Computed values

At the MACE-MPA-0+D3(BJ) (machine-learned potential) level, ThSe2Cl2 (space group C2/m) (+3% biaxial strain in the (001) plane, other dimensions held) (remark: without LO-TO splitting) shows a top optical phonon of 243 cm-1.
At the DFT-r2SCAN level, Ti2Mn2Al3Ga (space group I4mm) (remark: doubtful) shows an energy of mixing from TiMnAl2 and TiMnGa2 in the P4/mmm structure of -1.362 meV/atom.
At the DFT-r2SCAN level, monoclinic SrCaPbSnO6 (space group Pc, no. 7) shows a static permittivity of 18.5.
According to HSE06+D3, hexagonal NiO2 (space group P63mc, no. 186) (biaxially strained by -1.5% in the (0001) plane) has a theoretical smallest direct gap of 2.999 eV, an energy relative to the unstrained cell of 6.946 meV/atom and a mean in-plane stress, positive in tension of -7.454 GPa.
At the DFT-PBEsol level, trigonal BaBiAsO6 (space group P312, no. 149) (remark: doubtful) shows a hole mass (harmonic mean over directions) of 4.997 m_e.
At the DFT-HSE06 level, NiCu2Al3 (space group P-3m1) (remark: doubtful: it includes the strain energy of another functional's geometry) shows an energy of formation of -0.39 eV/atom.
According to DFT-PBEsol, rhombohedral MgZn6Se7 (space group R3m, no. 160) has a bulk modulus of 62 GPa.
According to DFT (LDA), cubic Hf3InN4 (space group Pm-3m, no. 221) has an energy of formation of -1.56 eV/atom.